* α-AlF3, Zn_i defect: DFT-HSE06 nearest-neighbour Zn–F distance, charge state +2 1.98 Å, nearest-neighbour Zn–F distance, charge state +1 2.19 Å, nearest-neighbour Zn–F distance, charge state 0 2.35 Å